Simulation summary

compound; case; method; remark; result
gaseous OsS⁻; quartet, anion of: osmium monosulfide; B2GP-PLYP-D3(BJ)//ωB97X-D3(BJ); -; ΔE(quartet → sextet) excluding zero-point energy 0.46 eV
Na single atom + V_S(top) in free-standing 1T-ZrS2 monolayer; transition state for permeation through the layer; r2SCAN+rVV10; -; E_def(sheet) 3.07 eV
polar Pca2₁ phase of ZrO2 with 3.12 cat.% Ba and compensating vacancies on 1.56% of O sites; unstressed, a single quasi-random Zr31BaO63 supercell, uniform P reversal in which polar and spacer layers trade places; DFT (PBEsol); "the same calculation in r2SCAN+rVV10 missed its lab check; real films switch at far lower fields"; "Ec,int from the path's maximum slope, forward direction 9.2 MV/cm; intrinsic coercive field from the maximum slope of the switching path, backward 7.1 MV/cm"
180° domain wall on (100) in polar orthorhombic (Pca21) ZrO2; with the tetragonal pattern reversed and the polar layers in register, strained across the polar axis by 0% along a and -1.5% along b; r2SCAN+rVV10; not checked against measurements; "areal energy density of the domain wall 195.5 mJ/m²; barrier for the whole domain wall to move one step, with oxygen crossing the cation plane 28.6 mJ/m²; field that removes the barrier for the whole wall to move at 0 K (with oxygen crossing the cation plane) 2.9 MV/cm; ΔP across the wall, with O crossing the cation plane 130.5 μC/cm2; wall-normal expansion -5 pm"
the gas-phase ion-pair formation e⁻ + AlCl3(NCMe) → AlCl3⁻ + MeCN⁺ + e⁻; NCMe: acetonitrile; ωB97M-V//ωB97X-D3(BJ); not checked against measurements; minimum energy thermochemically required for the reaction at 0 K 11.84 eV
MoCl⁺ + Cl dissociation pathway of isolated MoCl2⁺; -; ωB97M-V//ωB97X-D3(BJ); not checked against measurements; energy of dissociation at 0 K 3.24 eV
elementary step NH* → H* + N* on NH/Ir(111) (7.8 NH nm⁻² preadsorbed); periodic surface cell of 1.03 square nanometres; r2SCAN+rVV10//rev-vdW-DF2; not checked against measurements; energy of reaction with all species adsorbed separately -0.21 eV
AlN(0001), with NH2 on three in four of the top Al atoms and NH3 on the rest; (ethylcyclopentadienyl)(pyrrolyl)ruthenium adsorbed, 1.00 nm² cell; r2SCAN+rVV10; the polar slab has an unscreened field; "difference in cell dipole moment, after minus before adsorption (positive if its positive end points outward) 0.41 e Å; ZPE correction to E_ads 0.02 eV; harmonic-limit adsorption entropy at 250 °C, 1 bar -188 J/(mol K)"